Computed values

Calculations on tetragonal RbK2H2F (space group I4/mmm, tetragonal) with PBEsol yield a computed band gap of 3.61 eV.